{"formula": "Bi3SbTe6", "sg": "R-3m", "case": "magnesium at an interstitial site, ordered phase of the alloy", "xc": "r2SCAN+rVV10", "minimum Mg–Te interatomic distance in charge state +2 [Å]": 2.91}